Calculated properties

crystal; symmetry; system; functional; remark; result
amorphous In-Ga oxide (In:Ga = 3:1); -; "O atom (neighbours In at 2.13 Å (which has 5 O), In at 2.17 Å (6 O), In at 2.33 Å (4 O), In at 2.33 Å (6 O); 2.11 Å from the defect) at an O vacancy holding one H (charge -1; as H on metal; the missing O was bonded to 3 In and 1 Ga; nearest metals In at 1.9 Å, In at 2.0 Å, Ga at 2.1 Å, In at 2.7 Å and Ga at 3.7 Å)"; r2SCAN ΔSCF; "not checked against measurements; a learned potential made the glass; it may ionize in a larger cell; metals trap two of the electrons, and in HSE06 such forms are almost never as stable as charge +1; without the cell's charged background, about 0.2 eV higher per unit of positive charge"; XPS chemical shift ΔE_b of the O 1s level relative to its mean in the defect-free film -0.25 eV
Si(001)-(2×1):H surface (termination intact outside the sites involved); -; band of the antisymmetric C-H stretch of CH3 bonded to Si (2 modes per cell) at the reacting site after the step SiH3CH3(g) → SiH3* + CH3* (at the two atoms of one dimer (bare Si and bare Si)), cell area 2.4 nm²; rev-vdW-DF2; the product may have lower forms; average length of the bonds undergoing the stretching vibration 1.102 angstrom
interstitial B at the coincidence interface of Si-terminated CoSi2(111) with N-terminated WC-type TaN(0001); -; one solute atom per 0.86 nm², matched at 7:12 surface cells, rotated by 10.9°, TaN strained by -2.2% and -2.2%; RPBE; "the same calculation in r2SCAN missed its lab check; an idealized interface, with no sites tried inside the TaN; it's nearly two separate defects in one place; a lower structure may exist; the clean interface may be only metastable; on the faces it's nearly two separate defects; the conductor would break within itself first; the fracture surfaces are metastable"; ΔW_sep per solute atom (Rice-Wang), solute on the CoSi2 fracture surface, negative for embrittlement 0.89 eV
TiN(001)/a-HfO2/TiN(001) MIM structure; -; "O atom (bonded to 2 Hf at 1.90 to 1.97 Å with an angle of 132°; 2.3 Å from the defect's centre; 2.3 Å into the amorphous HfO2 from the electrode's outer plane) at a Ti vacancy (in the electrode's outer plane) in a stack"; PBEsol ΔSCF on r2SCAN geometries; "atoms' shifts narrowly missed their lab check; one small model of the interface; the stack has a lower, rebuilt form; the shift's zero is unsure by a few tenths of an eV"; "O 1s core-level shift (CLS) referenced to the average binding energy 3 to 5.5 Å from the metal in amorphous HfO2 with the defect absent -1.27 eV; frozen-orbital (initial-state) contribution to the O 1s BE shift relative to the mean line of defect-free amorphous HfO2 at 3–5.5 Å from the metal -1.29 eV; screening part of the O 1s XPS chemical shift, measured from the mean line position 3–5.5 Å away from the metal in amorphous HfO2 with the defect absent 0.02 eV"
Ni3Si; Pm-3m; vacancy-mediated migration of zinc, on the Ni sublattice, in a pair with one Ni vacancy; r2SCAN; -; "Bader charge on Zn in the most stable configuration 0.27 e; local magnetic moment on Zn in the most stable configuration 0 Bohr magnetons; defect relaxation volume in the ground state -0.2 Å^3; shortest Zn-Ni distance in the lowest-energy state 2.39 angstrom; shortest Zn-Si distance in the lowest-energy state 2.53 angstrom"
Zn2SnO4 (P4122) with Si at 1.5×10²¹ cm⁻³ on 6.25% of Zn sites; -; r2SCAN cell dimensions of the dopant-free crystal, periodic neutral dopants on 4-coordinate sites with O ligands, local point group 2, spin-orbit effects excluded; LAK on r2SCAN geometries; "not checked against measurements; another form is close in energy, and other methods may prefer it"; "doping-induced shift of the lowest VBM-derived level -0.527 eV; SW of the lowest VBM sublevel 11 %; energy shift upon doping of the second-lowest component of the split valence band maximum 0.025 eV; spectral weight of the second-lowest VBM-derived level 66 %"
SiH3Cl* dissociation to SiH3* and Cl* on CH3CH(CH3)O-precovered (4.4 nm⁻²), Si-terminated C54-TiSi2(111); -; surface cell area 1.36 nm²; harmonic transition-state theory on RPBE//rev-vdW-DF2; "the layer has a lower arrangement that the search missed; the saddle has no imaginary mode on a rigid slab; the surface itself rearranges; counts from the reactant's rearranged layer; the top may be too high, as its layer is in a higher form than the reactant's; the search may have missed a lower arrangement of the layer; further bonds break past the saddle"; log10 of the unblocked reaction probability per gas-surface encounter at 300 °C (no blocking by the layer) -19.5
GaN (P63mc) at a doping level of 1.2×10²¹ cm⁻³ (2.78% substitution of Ga by Hg); -; neutral dopants arranged periodically, fixed undoped r2SCAN cell, without spin-orbit interaction; LAK on r2SCAN geometries; "not checked against measurements; its carriers are neither clearly free nor bound"; "v_VB/v_VB,0 after unfolding, at the one-hole-per-dopant energy 0.89; retained spectral weight of the unfolded valence band at the energy corresponding to one hole per dopant 58 %; Hg-projected weight of the valence band at the energy reached by one hole per dopant 5.3 %; undoped-host share of the valence band on the replaced atom at the Fermi level for one hole per dopant 0.7 %"
a-BN with sp² hybridization; -; reaction B-N + H2S → B-SH + H-N of one molecule with one B-N bond, scission of a representative 1.51 Å bond, with 3 N around the attacked boron and 3 B around the leaving nitrogen, whose other bonds lie 102° and 125° from it; r2SCAN on r2SCAN+rVV10 geometries; "barely checked against measurements; the glass is a bond-switching model; probably about 0.2 eV too low, to judge by coupled cluster on molecules; the highest of 3 saddles; a higher saddle may lie on the way"; "energy of the activated complex relative to the free gas and the bare glass 3.31 eV; energy barrier relative to the most stable pre-reaction complex at the bond 3.03 eV"
lone W adatom on the Zr-alloyed Ta(110) surface, with Zr in 25% of top-layer sites; -; -; transition-state theory on PBEsol with r2SCAN+rVV10's prefactor; "not checked against measurements; the added element's arrangement is assumed; the prefactor is assumed, and may be tenfold off"; "exchange rate per path with a surface atom at 25 °C 9e-25 s⁻¹; exchange rate per path with a surface atom at 100 °C 2e-17 s⁻¹; exchange rate per path with a surface atom at 250 °C 4.6e-09 s⁻¹; exchange rate per path with a surface atom at 400 °C 0.00020 s⁻¹"
a-InZnO (In:Zn = 1:2); -; "O atom (bonded to 2 In and 2 Zn; 3.65 Å from the defect) at interstitial H (charge -1; as H on metal; nearest metals Zn at 1.7 Å, Zn at 1.8 Å, In at 2.9 Å, Zn at 3.0 Å and Zn at 3.2 Å)"; LAK on r2SCAN geometries; "such values missed their lab check; a learned potential made the glass; usually not the lowest form at this charge"; ¹⁷O QCC (C_Q) 1.61 MHz
gaseous SiMe2Et; -; name: ethyldimethylsilicon; binary-encounter-Bethe (BEB) theory on G0W0 levels//ωB97X-D3(BJ); not checked against measurements; "Maxwellian-averaged ionization rate coefficient at an electron temperature of 2 eV 6.8e-16 m³/s; Maxwellian-averaged ionization rate coefficient at an electron temperature of 3 eV 4.4e-15 m³/s; Maxwellian-averaged ionization rate coefficient at an electron temperature of 5 eV 2.5e-14 m³/s; Maxwellian-averaged ionization rate coefficient at an electron temperature of 10 eV 1.2e-13 m³/s"
H2O2/F⁻ oxidation of the Si-H bond in the SiGe cluster model Si(GeH3)3-H, in water; -; 3 additional explicit water molecules, 1 M preassociated etchant, stepwise oxidation; B3LYP-D4/C-PCM; this method missed its lab check; ΔG at 25 °C from the lower to the upper of the two points defining the ωB97M-V barrier 133.1 kJ mol⁻¹
SiCl2 adsorbed on Mo/Si-terminated tetragonal MoSi2(110); -; -; detailed balance with unit sticking on RPBE//rev-vdW-DF2; the same calculation in rev-vdW-DF2 missed its lab check on binding energies; log₁₀ of the desorption rate coefficient in s⁻¹ at 200 °C -0.6
Zn on W's site in amorphous W39Si23N38; -; mean over sites; r2SCAN; "not checked against measurements; a learned potential made the glass; some hops don't start from their lowest state; only 1 site gave a value; sites were chosen for an easy hop of the host's atom"; "defect-pair binding energy with a neighbouring V_W (positive: attractive, negative: repulsive) 1.13 eV; vacancy-assisted diffusion activation energy measured from the W self-diffusion value (difference of migration barriers, less the binding to the vacancy) -1.93 eV"
Ni(tmeda)Cl2* + Si* → Ni(tmeda)Cl* + SiCl* on the Ni(111) surface; -; tmeda: tetramethylethylenediamine; harmonic transition-state theory on rev-vdW-DF2; "this method missed its lab check on barriers; the path may rise further; only an estimate, as no saddle converged"; "log₁₀(k_1/s⁻¹), forward step, per site with θ = 1 for each adsorbed reactant, T = 200 °C 13.0; log₁₀(k_1/s⁻¹), forward step, per site with θ = 1 for each adsorbed reactant, T = 300 °C 13.1; log₁₀(k_1/s⁻¹), forward step, per site with θ = 1 for each adsorbed reactant, T = 400 °C 13.1; log₁₀(k_−1/s⁻¹), reverse step, per site with θ = 1 for each reacting adsorbate, T = 300 °C 3.1"
a-GaZnO (Ga:Zn = 1:2); -; "Zn atom (bonded to 4 O; 3.21 Å from the defect) at an O vacancy holding two H (charge 0; as two H on metals; the missing O was bonded to 1 Ga and 3 Zn; nearest metals Zn at 2.0 Å, Ga at 2.2 Å, Zn at 2.3 Å, Zn at 2.3 Å and Ga at 3.3 Å)"; r2SCAN; "not checked against measurements; a learned potential made the glass; with the core hole its sign may differ"; "Zn 1s binding energy shift in the initial-state approximation, relative to the Zn mean in the pristine film 0.50 eV; initial-state Zn 1s core-level binding energy shift relative to the same atom in the defect-free structure 0.16 eV"
alpha-Al2O3; -; Ni_i, charge +1, spin 1/2, about Ci symmetry, nucleus: O with 4 Al at 1.87 to 2.04 Å and 1 Ni at 2.13 Å, 2.13 Å from the atom with the most spin, mean of 2 alike; HSE06; -; "¹⁷O principal hyperfine coupling constant (smallest in magnitude) 4.96 MHz; ¹⁷O principal hyperfine coupling constant (middle by magnitude) 6.96 MHz; largest-magnitude principal value of the ¹⁷O hyperfine tensor 7.34 MHz; core correction A_1c to the ¹⁷O Fermi-contact hyperfine coupling -0.42 MHz"
quartz (SiO2); P3221; Mg_Si–F_O complex, spin magnetic moments of 1 and 0 μB in charge states +2 and +1, respectively; HSE06; "it has rearranged away from the named sites; such values missed their lab check"; "effective harmonic phonon energy of the q = +2 potential energy curve in the +2/+1 configuration coordinate diagram 37 meV; lattice relaxation energy in charge state +1, starting from the relaxed structure of charge state +2 1.65 eV; HR factor, q = +1, starting at the q = +2 geometry 32; effective harmonic phonon energy of the q = +1 potential energy curve in the +2/+1 configuration coordinate diagram 44 meV; photoluminescence linewidth at 0 K for recombination of a conduction-band electron with the defect in charge state +2 0.73 eV"
zinc-blende Si0.5Ge0.5; -; Co_i, an ordered alloy, charge +1, spin 1, about Td symmetry, nucleus: Co with 4 Si at 2.45 to 2.46 Å and 6 Ge at 2.80 to 2.81 Å, part of the defect and with the most spin; r2SCAN on HSE06 geometries; -; spin density integrated over the atom's Voronoi cell 1.709 electrons
orthorhombic Hf0.5Zr0.5O2(100) slab supported on non-crystalline SiO2; -; "O vacancy with added H (charge +1; 0.4 Å into the orthorhombic Hf0.5Zr0.5O2 from the interface; nearest its centre are H at 0.0 Å, Hf at 2.0 Å and Zr at 2.0 Å) in a stack"; PBEsol on HSE06 geometries; "atoms' shifts narrowly missed their lab check; one small model of the interface; the alloy is an ordered stand-in; includes a wider rearrangement of the stack"; "initial-state contribution to the defect-induced O 1s binding-energy shift of an atom 2.8 Å from the defect's center 0.46 eV; initial-state contribution to the defect-induced O 1s binding-energy shift of an atom 2.9 Å from the defect's center 0.25 eV; initial-state contribution to the defect-induced O 1s binding-energy shift of an atom 3.0 Å from the defect's center 0.28 eV; initial-state contribution to the defect-induced O 1s binding-energy shift of an atom 3.1 Å from the defect's center 0.43 eV; initial-state contribution to the defect-induced O 1s binding-energy shift of an atom 3.2 Å from the defect's center 0.40 eV; initial-state contribution to the defect-induced O 1s binding-energy shift of an atom 3.4 Å from the defect's center 0.24 eV"
reaction Ti(CH3)Cl3* → Ti(CH2)Cl3* + H* on Al-terminated γ-TiAl(110) precovered with 6.6 C2H5 per nm²; -; surface cell area 1.37 nm²; harmonic transition-state theory on rev-vdW-DF2; "this method missed its lab check on clean surfaces' barriers; the surface itself rearranges; an adsorbed state may be short-lived; the layer rearranges into a higher form than its reference, and a lower one may exist; may include a further rebuilding of the surface; may be too fast, as any rise to the separated fragments isn't counted"; "log10 of the forward rate coefficient in s⁻¹ at 200 °C -15.9; log10 of the forward rate coefficient in s⁻¹ at 300 °C -11.1; log10 of the forward rate coefficient in s⁻¹ at 400 °C -7.7"
hexagonal La2O3; P-3m1; Fe on La's site, net spin 4 μB at charge -1 and 3 μB at charge -2; HISS; "it has rearranged away from the named sites; this method missed its lab check"; "(−1/−2) thermodynamic transition level above the valence band edge 5.15 eV; (−1/−2) thermodynamic transition level below the conduction band edge 0.75 eV"
the aqueous cleavage of the Al-O bond of Al(OH)2(H2O)-OAl(OH)2(H2O) (a cluster model of Al2O3) by HBr; -; 3 further explicit waters, etchant at 1 mol/L, its parts already together, an alternative to the lowest path found, a path on which the metal first binds the new group; LC-ωPBE-D3(BJ)/SMD//B3LYP-D4; "this method missed its lab check; the vibrations don't confirm a saddle; the metal has fewer neighbors than in many solids, so may react far more easily than its film; the metal may hold too few waters; ωB97M-V's barriers on metals are below measured ones; forms with a further bridge, which can be much lower, were left out"; overall free-energy barrier ΔG‡ (25 °C, largest climb from the reactants or any earlier minimum) 62.3 kJ mol⁻¹
amorphous In-Ga-Zn oxide (In:Ga:Zn = 3:1:1); -; "In atom (bonded to 5 O; 3.74 Å from the defect) at interstitial H (charge -1; as a hydroxyl; nearest metals Zn at 2.6 Å, In at 2.9 Å, In at 2.9 Å, Ga at 3.0 Å and In at 3.1 Å)"; r2SCAN; "such values missed their lab check, which had only other elements; a learned potential made the glass; it may ionize in a larger cell; metals trap two of the electrons, and in HSE06 such forms are almost never as stable as charge +1; the sign means little, as η is near 1"; "¹¹⁵In C_Q -218 MHz; asymmetry parameter of the nuclear quadrupole interaction 0.99"
amorphous InGaZnO4; -; "O atom (neighbours Ga at 1.85 Å (which has 4 O), Ga at 1.98 Å (5 O), In at 2.25 Å (5 O); 2.39 Å from the defect) at an O vacancy (charge +2; the missing O was bonded to 2 Ga and 1 Zn; nearest metals Zn at 2.1 Å, Ga at 2.4 Å, Zn at 2.9 Å, Ga at 2.9 Å and In at 3.1 Å)"; LAK ΔSCF on r2SCAN geometries; "not checked against measurements; a learned potential made the glass; without the cell's charged background, about 0.2 eV higher per unit of positive charge"; XPS chemical shift ΔE_b of the O 1s level relative to its mean in the defect-free film 0.15 eV
zircon-type HfSiO4; -; Ti_Hf–Si_Hf complex, charge -1, spin 1/2, about Cs symmetry, nucleus: Si with 5 O at 1.69 to 1.94 Å and 1 Si at 2.55 Å, part of the defect, 3.31 Å from the atom with the most spin; r2SCAN on HSE06 geometries; -; spin density integrated over the atom's Voronoi cell 0.002 electrons
antipolar orthorhombic (Pbca) Hf0.5Zr0.5O2 with Ti on 12.5% of the cation sites; -; clamped to the polar phase's (111) plane at 0% biaxial strain, in its own lowest orientation, one quasi-random Hf14Zr14Ti4O64 cell; r2SCAN+rVV10; -; "effective CN of Ti 6.5; mean bond length of titanium atoms 2.044 angstrom; effective CN of Hf 6.9; mean bond length of hafnium atoms 2.133 angstrom; effective CN of Zr 6.8; mean bond length of zirconium atoms 2.145 angstrom"
reaction Rh(cod)(Cp)* → Rh(Cp)* + cod* on Rh(211) precovered with 7.3 CO per nm²; -; 1.78 nm² cell, cod: 1,5-cyclooctadiene; rev-vdW-DF2; "the barrier may be far too high, as the path may not begin at the reactant's lowest pose; DFT didn't follow the whole path"; "Rh–C distance in the transition state, breaking bond 2.97 angstrom; ν_imag of the transition state (magnitude, slab frozen) 91 cm-1; net Bader charge of the adsorbate at the transition state 0.19 e; ZPE correction to E_a,fwd -0.11 eV"
the reaction SiH3Cl* → SiH2Cl* + H* on Ni-terminated δ-Ni2Si(100) (axes b < a < c) precovered with 5.7 Cl per nm²; -; 1.05 nm² cell; rev-vdW-DF2; "this method missed its lab check on clean surfaces' barriers; the layer rearranges into a higher form than its reference, and a lower one may exist; the barrier may be too high, as the path starts above the reactants' lowest state"; transition-state energy relative to the adsorbed reactant 0.37 eV
alpha-quartz GeO2; -; N_O–N_O complex, defect charge of 0; r2SCAN; -; "⟨q_Bader⟩ over 2 Ge atoms at 1.9 Å from the defect centre 2.40 e; Bader charge of one Ge atom 2.6 Å from the defect center 2.41 e; Bader charge of one O atom 2.7 Å from the defect center -1.24 e; ⟨q_Bader⟩ over 3 O atoms at 2.9 Å from the defect centre -1.26 e; Bader charge of one Ge atom 3.0 Å from the defect center 2.40 e; ⟨q_Bader⟩ over 2 O atoms at 3.2 Å from the defect centre -1.25 e"
amorphous Ga-Zn oxide (Ga:Zn = 1:5); -; "O atom (bonded to 4 Zn; 3.85 Å from the defect) at an O vacancy holding one H (charge -1; as H on metal; the missing O was bonded to 1 Ga and 3 Zn; nearest metals Zn at 1.6 Å, Zn at 2.2 Å, Zn at 2.2 Å, Ga at 2.3 Å and Zn at 3.3 Å)"; r2SCAN; "not checked against measurements; a learned potential made the glass; it may ionize in a larger cell; metals trap two of the electrons, and in HSE06 such forms are almost never as stable as charge +1; without the cell's charged background, about 0.2 eV higher per unit of positive charge; with the core hole its sign may differ"; "O 1s binding energy shift in the initial-state approximation, relative to the O mean in the pristine film -0.75 eV; initial-state O 1s core-level binding energy shift relative to the same atom in the defect-free structure -0.71 eV"